r2SCAN meta-GGA run on GaSBr, nanosheet, isotropic in-plane strain of +1% finished: harmonic average of the effective mass of holes over crystal directions = 0.451 m0, strain-induced change in total energy = 1.610 meV/atom, mean in-plane 2D stress (positive = tensile) = 0.977 N/m
LDA (VWN) run on In2ClI (Amm2) finished: harmonic average of the effective mass of holes over crystal directions = 0.337 m0
optB88-vdW run on rhombohedral Sc2InGa2N5 (No. 166) finished: harmonic average of the effective mass of holes over crystal directions = 0.718 m0
DFT (PBE) run on RbLaS2 (R-3m), +0.8% uniaxial strain along [0001] finished: harmonic average of the effective mass of holes over crystal directions = 0.783 m0